Ca<sub>2</sub>NiSn<sub>2</sub>(010) slab (C2/m, monoclinic), terminated by Ca<sub>2</sub>NiSn<sub>2</sub> over Ca<sub>2</sub>NiSn<sub>2</sub>
functional: r2SCAN meta-GGA
surface energy: 1.01 J/m²

c-Si, indium-germanium pair (InSi–GeSi)
functional: HSE06 hybrid DFT
remark: Ge_Si–In_Si(0) may not be converged
acceptor level (−1/0) above E<sub>v</sub>: 0.22 eV
acceptor level (−1/0) below E<sub>c</sub>: 0.93 eV

NbIr(100) slab (Pmma, orthorhombic), terminated by NbIr over NbIr
functional: r2SCAN meta-GGA
surface energy: 2.26 J/m²

TlMo<sub>2</sub>O<sub>2</sub>Cl<sub>7</sub> (Pmmn, orthorhombic)
functional: r2SCAN+U+rVV10
atomic volume: 24.1 A^3/atom